O3-NaCrO2 [R-3m] (-1% uniaxial strain along [1-100]) was studied in MACE-MPA-0+D3(BJ) (machine-learned potential) (remark: not the ground state), where its E_strained − E_unstrained equals 0.790 meV/atom and its applied uniaxial stress (σ > 0 for tension) equals -2.385 GPa.
Ba2O6SnTi [P4/mmm, tetragonal] (biaxially strained by -3% in the (110) plane) was studied in rigid-ion Morse (force field), where its E_strained − E_unstrained equals 20.71 meV/atom and its avg. in-plane stress (+ = tension) equals -8.694 GPa.